Computed values

crystal  space group  functional  remark  result
Cu2Ti  I4/mmm  DFT-r2SCAN  -  CIELAB lightness L* 78; a* (CIELAB colour) -4; b* coordinate in CIELAB colour space 8; C* 10
Pd8CuAu3  P1  DFT-r2SCAN  -  magnetization M 0.1 μB/atom
Ti2CrSr3O9  C2/m  DFT-HSE06  -  calculated minimum direct band gap 1.94 eV
WMg2SrN4  Pmn21  DFT-r2SCAN  -  effective mass of holes in the a direction 1.0 m₀; hole eff. mass (b direction) 3.5 m₀; hole effective mass along the c axis 3.7 m₀
TlCd2SbO6  R3  DFT-HSE06  -  calculated minimum direct band gap 1.54 eV; calculated energy gap including spin-orbit interaction 1.47 eV; calculated SOC-corrected minimum direct gap 1.53 eV
NiCa2Si3  Fmmm  DFT-r2SCAN  metallic, and in good metals electrons carry most of the heat  κ_e (Wiedemann–Franz, 300 K) 27 W m-1 K-1; bulk modulus divided by modulus of rigidity 1.47; longitudinal elastic wave velocity (v_l) 6.86 km/s; transverse speed of sound 4.09 km/s; average sound speed v_avg 4.53 km/s; Debye characteristic temperature 498 K; lower limit of lattice thermal conductivity 1.1 W m-1 K-1
Zn3AsAt3  Pm  r2SCAN+rVV10  -  distance between the nearest zinc and arsenic atoms 2.37 angstrom; distance between the nearest zinc and astatine atoms 2.70 angstrom
Pu(OH)2Cl  P21/m  r2SCAN+U  -  modulus of the Pu atomic spin moment with SO coupling 4.32 μ_B
CuLiF4  C2/m  DFT-HSE06  -  calculated bandgap energy 3.3 eV
NiPtCl6  P-31c  r2SCAN+U+rVV10  -  distance between the nearest platinum and chlorine atoms 2.33 angstrom; distance between the nearest nickel and chlorine atoms 2.40 angstrom
PdCaO3  P21/m  DFT-r2SCAN  -  cell volume per atom 11 Å³/atom
GaAu2BaGe  P4/nmm  DFT-r2SCAN  -  unscreened free-carrier plasma energy ħω_p 4.40 eV; smallest eigenvalue of the unscreened plasma frequency tensor 2.47 eV; position of the lowest plasmon resonance 11.08 eV; Q_LSP (−ε′/ε″) at 633 nm 0.41; solar absorptance of an opaque sample 35 %; luminous transmittance of a 10 nm thick film 26 %